We ran HSE06+SOC on holes in Li2Pt(OH)6 (space group P-3) (remark: The holes are so heavy that they may hop rather than move in bands, which the calculation assumes) and found that its Seebeck coefficient at 600 K and a carrier concentration of 1e+18 cm⁻³ is 838 μV/K, its Seebeck coefficient at 600 K and a carrier concentration of 1e+19 cm⁻³ is 640 μV/K, its Seebeck coefficient at 600 K and a carrier concentration of 1e+20 cm⁻³ is 441 μV/K and its Seebeck coefficient at 600 K and a carrier concentration of 1e+21 cm⁻³ is 240 μV/K. When n-type carriers in InS (space group R-3m, No. 166) is calculated with HSE06+SOC, the Seebeck coefficient at 900 K and a carrier concentration of 1e+18 cm⁻³ is -427 μV/K, the Seebeck coefficient at 900 K and a carrier concentration of 1e+19 cm⁻³ is -237 μV/K and the Seebeck coefficient at 900 K and a carrier concentration of 1e+20 cm⁻³ is -102 μV/K.